Calculated properties

Ni1 P1 Se3 (C2/m), (001) plane strained biaxially by +2.4% | r²SCAN+rVV10 (remark: not the ground state) | lowest optical phonon at the zone centre (negative if imaginary) 76.24 cm⁻¹